| Compound | Symmetry | System | Functional | Remark | Thermopower at 300 K for a doping level of 1e+18 cm⁻³ [uV/K] | Thermopower at 300 K for a doping level of 1e+19 cm⁻³ [uV/K] | Thermopower at 300 K for a doping level of 1e+20 cm⁻³ [uV/K] | Thermopower at 300 K for a doping level of 1e+21 cm⁻³ [uV/K] |
|---|---|---|---|---|---|---|---|---|
| ZrOS | P213 | electrons | HSE06 + SOC | - | -647 | -449 | -259 | -95 |
| CeHf3O8 | P1 | electrons | HSE06 + SOC | The electrons are so heavy that they may hop rather than move in bands, which the calculation assumes | -827 | -628 | -430 | -231 |